Task: estimate the r²SCAN+rVV10 result for CaZnF4 [I41/a].
Answer: net magnetic moment μ 0.00 μB/atom

Task: estimate the r²SCAN+rVV10 result for KSmS2 [R-3m].
Answer: formation enthalpy -2.18 eV atom⁻¹